Computed values

PBEsol predicts that MgS$_3$Se$_2$Zn$_4$ [R3m] has a Debye temperature Θ$_D$ from the average sound velocity of 304.7 K.
PBEsol predicts that In$_2$SbSn [R3m] has a Debye temperature Θ$_D$ from the average sound velocity of 135.5 K.
PET-OMat-S (machine-learned potential) gives B$_4$CoFe$_4$Ni [C2/m] a Debye temperature Θ$_D$ from the average sound velocity of 647.4 K.
PBEsol gives MgNi2In [P4/mmm] a Debye temperature Θ$_D$ from the average sound velocity of 331.4 K.